According to transition-state theory on rev-vdW-DF2//r2SCAN+rVV10, the reaction SiHCl2* → SiCl2* + H* (decomposition of an adsorbed fragment; the group's H moves to a surface Si atom that is three or more bonds from its site, and its Si atom bonds to a surface Si atom that is two bonds from its site) at the two atoms of one dimer (Si-SiHCl2 and Si-H) on otherwise clean Si(001)-2×1 (2.36 nm² cell) (remark: r2SCAN+rVV10 missed its lab check on barriers; a lower path may exist) has a log10 of the rate constant of crossing the barrier in s⁻¹ (from the start of the path, 400 °C) of 1.6, a log10 of the rate constant of crossing the barrier in s⁻¹ (from the start of the path, 600 °C) of 4.0, a log10 of the rate constant of crossing the barrier in s⁻¹ (from the start of the path, 800 °C) of 5.6 and a log10 of the rate constant of crossing the barrier in s⁻¹ (from the start of the path, 1000 °C) of 6.6.
According to transition-state theory on HSE06-D3(BJ)//r2SCAN+rVV10, the reaction O-H* + O-HfBr3* → (O)2HfBr2* + HBr (later ligand exchange; following O-H* + HfBr4 → O-HfBr3* + HBr; the grafted Hf is bonded to one O and one OH of the surface) on amorphous SiO2 with 4.1 OH per nm² (1.45 nm² cell) (remark: r2SCAN+rVV10 missed its lab check on barriers; one patch of a glass that a learned potential made; the products lie above the transition state) has a log10 of the rate constant of crossing the barrier in s⁻¹ (100 °C) of 6.1, a log10 of the rate constant of crossing the barrier in s⁻¹ (200 °C) of 7.6, a log10 of the rate constant of crossing the barrier in s⁻¹ (300 °C) of 8.6 and a log10 of the rate constant of crossing the barrier in s⁻¹ (400 °C) of 9.3.